DFT results

| Formula | Symmetry | Case | Functional | Remark | Result |
|---|---|---|---|---|---|
| YbAu2 | No. 139 | (110) facet, t_film = 7.8 Å | r²SCAN | - | vertical distance between the film's topmost and bottommost nuclei 5.336 Å |
| Sr2TeH2 | No. 139 | (100) facet, t_film = 12.3 Å | r²SCAN | - | vertical distance between the film's topmost and bottommost nuclei 10.33 Å; shortest nearest-neighbor distance 2.295 Å |
| antiperovskite Sr3GeO | No. 62 | (001) facet, t_film = 7.1 Å | GGA-PBEsol | - | vertical distance between the film's topmost and bottommost nuclei 6.053 Å; shortest nearest-neighbor distance 2.374 Å |
| BaIn3Bi | I4mm | (100) surface, 9.8 Å film | GGA-PBEsol | doubtful: the cells may differ in a second way, such as a distortion that only some of them made, so their differences needn't come from the stated change | vertical distance between the film's topmost and bottommost nuclei 7.723 Å |
| HPN2 | P212121 | (100) surface, 9.3 Å film | GGA-PBEsol | - | vertical distance between the film's topmost and bottommost nuclei 8.495 Å; shortest nearest-neighbor distance 1.031 Å |
| CsRbH2Cl4 | No. 97 | (100) facet, t_film = 10.7 Å | HSE06 | - | vertical distance between the film's topmost and bottommost nuclei 9.484 Å; shortest nearest-neighbor distance 1.396 Å |
| Li2SrAsH | No. 63 | (100) facet, t_film = 6.3 Å | HSE06 | - | vertical distance between the film's topmost and bottommost nuclei 4.443 Å; shortest nearest-neighbor distance 1.805 Å |
| KHSe3 | No. 2 | (001) facet, t_film = 12.6 Å | GGA-PBEsol | - | vertical distance between the film's topmost and bottommost nuclei 11.59 Å; shortest nearest-neighbor distance 1.487 Å |
| Sr2PtH6 | No. 64 | (110) facet, t_film = 5.1 Å | HSE06 | - | vertical distance between the film's topmost and bottommost nuclei 4.471 Å; shortest nearest-neighbor distance 1.648 Å |
| Cs5H4Br | No. 12 | (100) facet, t_film = 13.2 Å | HSE06 | - | vertical distance between the film's topmost and bottommost nuclei 11.70 Å; shortest nearest-neighbor distance 2.930 Å |
| Cs4TeHI | No. 107 | (100) facet, t_film = 8.5 Å | GGA-PBEsol | - | vertical distance between the film's topmost and bottommost nuclei 6.629 Å; shortest nearest-neighbor distance 2.836 Å |
| hexagonal LaH3O3 | P63/m | (0001) surface, 5.7 Å film | HSE06 | - | vertical distance between the film's topmost and bottommost nuclei 5.026 Å; shortest nearest-neighbor distance 0.958 Å |
| RuH | Fm-3m | (110) surface, 8.4 Å film | r²SCAN | - | vertical distance between the film's topmost and bottommost nuclei 7.037 Å; shortest nearest-neighbor distance 1.890 Å |
| CsRbHOCl | No. 8 | (010) facet, t_film = 10.8 Å | r²SCAN | - | vertical distance between the film's topmost and bottommost nuclei 9.108 Å; shortest nearest-neighbor distance 0.961 Å |
| LiAlH4 | No. 88 | (001) facet, t_film = 13.0 Å | HSE06 | - | vertical distance between the film's topmost and bottommost nuclei 12.08 Å; shortest nearest-neighbor distance 1.628 Å |
| Cr | No. 223 | (111) facet, t_film = 5.5 Å | r²SCAN | - | vertical distance between the film's topmost and bottommost nuclei 4.657 Å |